First-principles data

SnGe3Si6 (R3m), -1.2% biaxial strain in the (0001) plane by r²SCAN (remark: without LO-TO splitting) → highest zone-center phonon 487 cm⁻¹